Calculations on EtOH adsorbed on a free monolayer of MoS2, with one top S in 16 missing (adsorbed as the whole molecule, 0.72 per square nanometre) with r2SCAN+rVV10 yield a Bader net charge on the adsorbed molecule or its fragments of -0.01 e and a vacuum level shift upon adsorption of -0.23 eV.
With PW6B95-D3(BJ)//ωB97X-D3(BJ), we obtain for the gas-phase formation of RuOClF3 and HF from RuOF4 and HCl by protonolysis (remark: the same calculation in ωB97M-V missed its lab check on transition metals' reaction enthalpies) a ΔHr(T = 298 K) of -42.6 kJ mol⁻¹.
With PBEsol ΔSCF on r2SCAN+rVV10 geometries, we obtain for an N atom (in F4H2NW; bonded to 2 H and W) of the adsorbed product of the step O-WF5* + NH3 → O-WF4(NH2)* + HF (earlier: WF6 binds at O-H and loses F as HF) on SiO2(101) (α-cristobalite, single SiOH: 4.9 nm⁻²) (areal coverage of 0.61 per square nanometer) (remark: not checked against measurements; the product may have lower forms) a N 1s binding energy shift relative to N bonded to 3 H in gas-phase NH3 of -0.89 eV.
With r2SCAN+SOC, we obtain for NbRhP (Pnma) (r2SCAN structure, axes b < a < c) a ρ₀λ product along a (constant mean free path approximation) of 18.6 ×10⁻¹⁶ Ω m², a b-axis ρ₀λ figure of merit in the constant-mean-free-path approximation of 14.0 ×10⁻¹⁶ Ω m², a resistivity–mean free path product for transport along c, constant-λ approximation of 18.5 ×10⁻¹⁶ Ω m² and a ρ0λ from the directionally averaged conductivity in the constant-mean-free-path approximation of 16.7 ×10⁻¹⁶ Ω m².